DFT results

| Formula | System | Theory | Remark | ETS − E(gas-phase reactant) [eV] |
|---|---|---|---|---|
| Ru(acac)3* -> Ru(acac)2* + acac* on Ru(0001), CO precoverage 5.7 per nm² | 1.59 nm² cell, acac: acetylacetonate | RPBE//rev-vdW-DF2 | the path may rise further; any barrier to entering the layer is left out; only an estimate, as no saddle converged | 4.05 |